Computed values

| crystal | method | remark | result |
|---|---|---|---|
| I4/mmm TaNi2(001) on Fdd2 Ba3P4(100) | r2SCAN+rVV10 | this method failed a lab check: work of separation | interfacial work of separation 2.64 J m-2 |
| TiIr3(110) [Pm-3m] grown on FeCo(110) [Pm-3m] | r2SCAN+rVV10 | - | interfacial work of separation 5.12 J m-2; minimum interfacial distance 2.44 angstrom; work function of TiIr3 minus that of FeCo -0.27 eV |
| Tl(0001) on top of Ta2O5(100) | r2SCAN+rVV10 | this method failed a lab check: a work of adhesion's change between two substrates | interfacial work of separation 0.47 J m-2; metal–substrate work of adhesion Wa (not exceeding 2σ_metal) 0.47 J m-2; contact angle θ 89 deg |
| Cu2HgSiSe4(110) [Pmn21] grown on Zr2N2S(0001) [P63/mmc] | r2SCAN+rVV10 | - | interfacial work of separation 0.44 J m-2; minimum interfacial distance 1.95 angstrom; interface dipole (ID) 0.16 eV |
| P-4m2 Ga2AsP(100) [zincblende (110)] on F-43m BeS(110) | r2SCAN+rVV10 | - | interfacial work of separation 0.29 J m-2; minimum interfacial distance 2.20 angstrom; interface dipole (ID) 0.15 eV |
| Tl(0001) on top of TaN-terminated ε-TaN-type TaN(11−21) | r2SCAN+rVV10 | - | interfacial work of separation 1.46 J m-2; metal–substrate work of adhesion Wa (not exceeding 2σ_metal) 0.94 J m-2; contact angle θ 0 deg; interfacial spacing d 2.34 angstrom |
| CdZnTe2(100) [P-4m2] [zincblende (110)] grown on YF3(010) [Pnma] | r2SCAN+rVV10 | - | interfacial work of separation 0.32 J m-2; minimum interfacial distance 2.59 angstrom; interface dipole (ID) 0.09 eV |
| MoS2(0001) [R3m] grown on Al5C3N(0001) [P63/mmc] | r2SCAN+rVV10 | - | interfacial work of separation 0.78 J m-2; minimum interfacial distance 2.59 angstrom; interface dipole (ID) 0.95 eV |